triclinic potassium arsenide (K5As4) (P1) by r2SCAN+rVV10 → bulk modulus 13 GPa
chalcostibite-type copper antimony diselenide by DFT (r2SCAN) → bulk modulus 43 GPa
orthorhombic Ca2RuO4 (dicalcium ruthenate) (Pbca) by DFT (r2SCAN) → bulk modulus 138 GPa
orthorhombic iron cobalt boride (FeCo2B) (Pnma) by DFT (r2SCAN) → bulk modulus 233 GPa
monoclinic Sn4Al7Mg4Na15O30 (C2) by DFT (r2SCAN) → bulk modulus 126 GPa
orthorhombic beryllium hafnium telluride (Be12Hf13Te12) (Pmmn) by r2SCAN+rVV10 → bulk modulus 63 GPa
orthorhombic Ni4B3 by DFT (PBEsol) → bulk modulus 283 GPa
rhombohedral titanium niobium nitride (TiNbN2) (R-3m) by DFT (r2SCAN) → bulk modulus 311 GPa
monoclinic Y2O2(SO4) (yttrium oxysulfate) (C2/c) by r2SCAN+rVV10 → bulk modulus 137 GPa
orthorhombic cesium rhenium oxide (Cs3ReO5) (Cmcm) by DFT (r2SCAN) → bulk modulus 32 GPa
monoclinic GeSi2O6 (C2/c) by DFT (r2SCAN) → bulk modulus 25 GPa
monoclinic Ca3GeI2 (C2/m) by r2SCAN+rVV10 → bulk modulus 27 GPa
cubic VNi16Si7O32 (P-43m) by r2SCAN+U → bulk modulus 221 GPa
monoclinic titanium carbide (Ti6C5) (C2/m) by DFT (r2SCAN) → bulk modulus 215 GPa
tetragonal TaIr8 intermetallic (I4/mmm) by DFT (r2SCAN) → bulk modulus 359 GPa
Ge4Se3S (Pm) by r2SCAN+D4 → bulk modulus 26 GPa